{"compound": "orthorhombic CuMoO4", "space_group": "Cmcm, #63", "system": "+1.6% strain applied along the [100] axis", "method": "HSE06", "net magnetization [Bohr magnetons per atom]": 0.2}